[r²SCAN] Zr2AuB2 [Cmmm, no. 65]: average DOS within approximately ±0.4 eV of the Fermi level = 0.449 states/eV per atom
[mBEEF] Ca3Mg4La [P4/mmm, no. 123], neutral Mg vacancy (next to 4 Ca and 4 La), 32-atom supercell: average DOS within approximately ±0.4 eV of the Fermi level = 0.886 states/eV per atom
[r²SCAN] ScZr3Zn8 [P3m1, no. 156], neutral Sc on the Zr site (next to 12 Zn and 4 Zr), 36-atom supercell: average DOS within approximately ±0.4 eV of the Fermi level = 0.870 states/eV per atom
[HSE06] LaRhAl4Si2 [P4/mmm, no. 123], neutral Rh vacancy, 32-atom supercell: average DOS within approximately ±0.4 eV of the Fermi level = 0.296 states/eV per atom